Computed values

LDA predicts that a neutral titanium-on-magnesium antisite (Ti_Mg) in Li2MgTiO4 [I-4m2, No. 119] (periodic cell with 40 atoms) has a theoretical widest gap near the Fermi level of 2.603 eV and a theoretical gap between filled and empty levels of 0.000 eV.
r2SCAN predicts that CuBiO2 [C2/m] has a volume of 17 Å³ per atom.
LDA predicts that Ga substituting for Au (next to 2 Au and 10 Cu) in Au3Cu13 [Amm2] (1 in 6) has a density of states within about 0.4 eV of the Fermi level of 0.278 states/eV per atom.
vdW-DF3-opt1 predicts that BaMg2PtAu [I4mm, No. 107] (remark: doubtful: it includes the strain energy of another functional's geometry) has an energy of formation of -0.7 eV per atom.
r²SCAN+rVV10 predicts that a neutral vacant nitrogen site (Va_N) (site 2 of 2) in MoNCl3 [P-1, No. 2] (periodic cell with 40 atoms) has a largest shift of a host atom of 0.933 Å.
HSE06 predicts that rhenium on the molybdenum site (Re_Mo) in MoCoNi2Si5 [I-4m2, No. 119] (sublattice concentration 1/5) has a substitution energy of 0.5 eV.
r2SCAN predicts that the (10-10) surface of TaIrRh [P63/mmc] (7.6 Å film) has a work function of 3.9 eV.
PET-OMat-S (machine-learned potential) predicts that ScAl4As3Se3 [Pmm2, No. 25] has a volume of 26 Å³ per atom.
PBEsol gives a neutral cobalt-on-iridium antisite (Co_Ir) (site 2 of 3) in WIr2Co [Amm2, No. 38] (32-atom cell, chemical potentials of the pure elements) a defect formation energy of 0.5 eV.
r²SCAN+D4 predicts that the (100) face of CuBiS2 [Fdd2, No. 43] (7.6 Å thick layer) has a surface energy of 0.3 J/m².
r2SCAN predicts that TiNbAu8 [P4/m, No. 83] has a volume of 17 Å³ per atom.
PBEsol+SOC predicts that the (110) surface of UAu2Al2 [Cmme] (4.3 Å film) (remark: not the ground state) has a net moment of 0.5 μB per atom.
PET-OMAD-S (machine-learned potential) predicts that ordered YSn1.5Si0.5 [C2221, No. 20] (remark: doubtful: the cell and its end members may not have kept one structure) has an energy of mixing from YSi2 and YSn2 in the I41/amd structure of 50.11 meV/atom.
rMS-RPBEl gives Al2Mo3W2 [R-3m, No. 166] a density of states within about 0.4 eV of the Fermi level of 0.787 states/eV per atom.
r2SCAN predicts that HoMn2Si2 [I4/mmm, No. 139] has a density of states within about 0.2 eV of the Fermi level of 0.633 states/eV per atom, a spin polarisation near the Fermi level of -37.90 % and a largest spin moment on one atom of 3.804 μB.
PBEsol+U gives the (100) surface of Li4CuNCl2 [Immm] (9.0 Å film) an ionization potential of 3.2 eV.
PBEsol predicts that neutral lithium in an interstitial position (Li_i) in ordered Cd0.5Zn1.5SnO4 [R-3m, No. 166] (28-atom cell, chemical potentials of the pure elements) has a defect formation energy of -0.7 eV.
PBEsol gives a neutral vacant manganese site (Va_Mn) in Mn2FeC6N6 [P-31m, No. 162] (periodic cell with 30 atoms) a theoretical widest gap near the Fermi level of 0.873 eV and a theoretical gap between filled and empty levels of 0.307 eV.
r2SCAN predicts that a (001) film of Ag4Cu5 (about 12 Å thick ({531} on the underlying cubic axes), with Al for the outermost Ag) has a work function of 4.4 eV.
optPBE-vdW predicts that Hf3S [I-4, No. 82] has a volume of 19 Å³ per atom.
r2SCAN gives the (10-10) face of Nb2Co3Sn [P63/mmc, No. 194] (12.9 Å thick layer) a mean distance to the nearest neighbour of 2.415 Å, a distance between the film's outermost nuclei of 11.63 Å and a shortest distance between two atoms of 2.107 Å.
HSE06 predicts that a neutral vacant indium site (Va_In) (site 2 of 2) in ordered In0.6Al0.4N [R-3m, No. 166] (periodic cell with 40 atoms) has a theoretical widest gap near the Fermi level of 2.025 eV, a theoretical gap between filled and empty levels of 0.000 eV, a net spin moment of the cell of 3 μB and a largest spin moment on one atom of 0.188 μB. In experiments on In0.6Al0.4N (alloy, P63mc), the optical gap is 2.3 eV (film, 298 K, apparent gap, high residual carrier concentration, optical transmittance).
r2SCAN predicts that YZr2N3 [I4/mmm, No. 139] has an energy of formation of -1.9 eV per atom.
HSE06 gives a (001) film of EuVO4 (about 11 Å thick, with Se for the outermost O) (remark: doubtful: the run may have ended in a false, metastable or unconverged electronic or spin state) a work function of 5.0 eV.
HSE06 gives SrAl2H2 [P-3m1, No. 164] (remark: doubtful: it includes the strain energy of another functional's geometry) an energy of formation of -0.3 eV per atom.
LDA gives the (11-20) face of HgGaSbTe [R3m, No. 160] (8.9 Å thick layer) an electron affinity of 4.4 eV.
r2SCAN gives Ni substituting for Al in Al2O3 [Pbcn] (1 in 16) a substitution energy of 5.8 eV.
PBEsol gives Fe6InGaB [P-6, No. 174] a bulk modulus of 154 GPa.
r²SCAN+rVV10 predicts that a two-dimensional crystal of CoO8Cl2 [R-3, No. 148] (1 ML) has a cleavage energy of 0.2 J/m².
HSE06 predicts that the (100) surface of NaAlI4 [I-4] (14.3 Å film) has an electron affinity of 2.4 eV.
HSE06 gives CoPt4Ni4 [I4/mmm] a theoretical band gap of 0.0 eV.
r²SCAN+SOC predicts that PdAu3Al [C2/m] has a density of states within about 0.4 eV of the Fermi level of 0.297 states/eV per atom.